DFT results

With PET-MAD-S 1.6 (machine-learned potential), we obtain for a neutral Ru vacancy defect (Vac<sub>Ru</sub>) (site 2 of 3) in TiRu<sub>3</sub>P<sub>2</sub> in Pmc2<sub>1</sub>, #26 (pure-element reservoirs, 24-atom supercell) a defect formation energy of 1.81 eV. With HSE06, we obtain for a neutral Sb vacancy defect (Vac<sub>Sb</sub>) in Sc<sub>3</sub>C<sub>2</sub>Sb in P6<sub>3</sub>/mmc, #194 (pure-element reservoirs, 36-atom supercell) (remark: doubtful: it includes the strain energy of another functional's geometry) a defect formation energy of 1.07 eV. Calculations on a neutral O interstitial in TiCuAl5 in R3m (28-atom cell, from the pure elements) with HSE06 (remark: doubtful: it includes the strain energy of another functional's geometry) yield a defect formation energy of -2.71 eV. With SevenNet-0 (machine-learned potential), we obtain for a neutral Mo vacancy (site 2 of 2) in W3Mo4 in I4/mmm (35-atom cell, Mo-rich) a defect formation energy of 2.25 eV. With r²SCAN+SOC, we obtain for a neutral Mg vacancy defect (Vac<sub>Mg</sub>) in SrMgZnGe<sub>2</sub> in I-4m2, #119 (pure-element reservoirs, 25-atom supercell) (remark: doubtful: it includes the strain energy of another functional's geometry) a defect formation energy of 0.87 eV. With mBEEF, we obtain for a neutral Pt-on-Fe antisite (Pt<sub>Fe</sub>) in Cr<sub>2</sub>FePt<sub>9</sub> in P4/mmm, #123 (pure-element reservoirs, 48-atom supercell) (remark: doubtful: it includes the strain energy of another functional's geometry) a defect formation energy of 1.52 eV. With PET-OMat-S (machine-learned potential), we obtain for a neutral K-on-Rb antisite (next to 4 Bi, 3 Na and 4 Rb) in Rb3KNa2Bi2 in P3m1 (32-atom cell, from the pure elements) a defect formation energy of -0.05 eV. Calculations on a neutral Sn vacancy defect (Vac<sub>Sn</sub>) in Cu<sub>3</sub>Sn in I4/mmm, #139 (in the tin-rich limit, using a cell of 32 atoms) with SOGGA (remark: doubtful: it includes the strain energy of another functional's geometry) yield a defect formation energy of 1.74 eV. With PET-MAD-S 1.6 (machine-learned potential), we obtain for neutral H in an interstitial position (H<sub>i</sub>) in Mo<sub>2</sub>Si<sub>3</sub>C<sub>5</sub> in Cm, #8 (pure-element reservoirs, 30-atom supercell) a defect formation energy of 0.84 eV. Calculations on a neutral Sb-on-Ga antisite (next to 2 As and 2 Sb) in Ga4AsSb3 in P-4m2 (32-atom cell, from the pure elements) with r²SCAN+D3(BJ) yield a defect formation energy of 2.13 eV. With r²SCAN+SOC, we obtain for a neutral C vacancy defect (Vac<sub>C</sub>) (next to 3 Nb and 3 Ti) in Ti<sub>2</sub>WNb<sub>2</sub>C<sub>5</sub> in R3m, #160 (pure-element reservoirs, 40-atom supercell) (remark: doubtful: it includes the strain energy of another functional's geometry) a defect formation energy of 0.84 eV. Calculations on a neutral Si vacancy defect (Vac<sub>Si</sub>) (next to 8 Nb and 2 Si) in Nb<sub>6</sub>Si<sub>5</sub> in C2/c, #15 (in the silicon-rich limit, using a cell of 44 atoms) with BEEF-vdW (remark: doubtful: it includes the strain energy of another functional's geometry) yield a defect formation energy of 2.74 eV. Calculations on a neutral Cu interstitial in monoclinic BaCO3 in P21/m (40-atom cell, from the pure elements) with MACE-MPA-0 (machine-learned potential) yield a defect formation energy of 3.00 eV. With SevenNet-0 (machine-learned potential), we obtain for a neutral Si self-interstitial (Si<sub>i</sub>) in In<sub>2</sub>SiO<sub>5</sub> in P-1, #2 (pure-element reservoirs, 32-atom supercell) a defect formation energy of 2.37 eV. With r²SCAN+D3(BJ), we obtain for a neutral O vacancy defect (Va<sub>O</sub>) (site 3 of 3) in ScVP<sub>2</sub>O<sub>8</sub> in C2/m, #12 (pure-element reservoirs, 36-atom supercell) a defect formation energy of 5.55 eV. Calculations on a neutral Zn-on-Pt antisite (Zn<sub>Pt</sub>) (12-fold site) in Pt<sub>7</sub>ZnSi<sub>2</sub> in I4/mmm, #139 (pure-element reservoirs, 30-atom supercell) with r2SCAN yield a defect formation energy of -0.65 eV. Calculations on a neutral Bᵢ center in cubic Mn₃AuN in Pm3̄m, no. 221 (35-atom cell, μ_i = μ_i(pure element)) with r2SCAN (remark: not the ground state) yield a defect formation energy of 1.48 eV. With r2SCAN, we obtain for a neutral O vacancy defect (Vac<sub>O</sub>) (site 1 of 2) in PbZrO<sub>3</sub> in Imma, #74 (pure-element reservoirs, 30-atom supercell) (remark: doubtful: the cells may differ in a second way, such as a distortion that only some of them made, so their differences needn't come from the stated change) a defect formation energy of 5.34 eV. Calculations on a neutral La vacancy (next to 3 Au, 1 La and 12 Ni) in La3Ni8Au in Cm (36-atom cell, from the pure elements) with PBEsol (remark: doubtful: a label or description may not fit the structure that was computed) yield a defect formation energy of 1.63 eV. With AM05, we obtain for a neutral Ca-on-Pt antisite in Ca2PtNiN in P4/mmm (30-atom cell, from the pure elements) (remark: doubtful: it includes the strain energy of another functional's geometry) a defect formation energy of 1.90 eV. With SevenNet-0 (machine-learned potential), we obtain for a neutral Ca-on-Rb antisite (Ca<sub>Rb</sub>) in Rb<sub>2</sub>CaMgBi<sub>2</sub> in P-4m2, #115 (pure-element reservoirs, 24-atom supercell) a defect formation energy of -0.26 eV. With r²SCAN+D3(BJ)-ATM, we obtain for neutral H in an interstitial position (H<sub>i</sub>) in YSc<sub>4</sub>InN<sub>6</sub> in P-3m1, #164 (pure-element reservoirs, 36-atom supercell) a defect formation energy of 0.90 eV. Calculations on a neutral Mn-on-Ni antisite (Mn<sub>Ni</sub>) (next to 8 Fe and 4 Ni) in MnFe<sub>3</sub>Ni<sub>4</sub> in P2/m, #10 (pure-element reservoirs, 32-atom supercell) with r²SCAN+rVV10 yield a defect formation energy of 0.72 eV. With r²SCAN+D3(BJ), we obtain for a neutral Sn-on-Cu antisite (Sn<sub>Cu</sub>) in CuInSn<sub>2</sub> in P4/mmm, #123 (pure-element reservoirs, 32-atom supercell) a defect formation energy of 0.99 eV. Calculations on a neutral Fr vacancy defect (Vac<sub>Fr</sub>) in FrMnF<sub>3</sub> in Pm-3m, #221 (pure-element reservoirs, 30-atom supercell) with PBEsol yield a defect formation energy of 3.67 eV. Calculations on a neutral Ge-on-Si antisite (Ge<sub>Si</sub>) in CaIr<sub>2</sub>SiGe in P4/nmm, #129 (pure-element reservoirs, 30-atom supercell) with r2SCAN yield a defect formation energy of 0.78 eV. With HSE06, we obtain for neutral Xe in an interstitial position (Xe<sub>i</sub>) in NiAu<sub>2</sub>Sb<sub>6</sub> in P-31m, #162 (pure-element reservoirs, 27-atom supercell) (remark: doubtful: it includes the strain energy of another functional's geometry) a defect formation energy of 3.37 eV. Calculations on a neutral Cd vacancy defect (Vac<sub>Cd</sub>) (site 3 of 4) in Cd<sub>6</sub>S<sub>5</sub>Se in Pmmm, #47 (pure-element reservoirs, 24-atom supercell) with r2SCAN yield a defect formation energy of 3.07 eV. With PET-OMAD-S (machine-learned potential), we obtain for a neutral La-on-Al antisite (La<sub>Al</sub>) (site 2 of 5) in La<sub>2</sub>AgAl<sub>7</sub> in P-4m2, #115 (pure-element reservoirs, 40-atom supercell) a defect formation energy of 1.41 eV. Calculations on a neutral Ga-on-Si antisite (Ga<sub>Si</sub>) in Sc<sub>5</sub>Ga<sub>2</sub>Si in Fmmm, #69 (pure-element reservoirs, 32-atom supercell) with r2SCAN yield a defect formation energy of 0.29 eV. With r2SCAN, we obtain for a neutral Sc-on-Ta antisite (Sc<sub>Ta</sub>) in Ba<sub>2</sub>ScTaO<sub>6</sub> in P4/mmm, #123 (pure-element reservoirs, 40-atom supercell) a defect formation energy of 4.06 eV. With r2SCAN, we obtain for a neutral Hf self-interstitial (Hf<sub>i</sub>) in HfSn<sub>2</sub>GeO<sub>8</sub> in Cm, #8 (pure-element reservoirs, 36-atom supercell) a defect formation energy of -4.36 eV.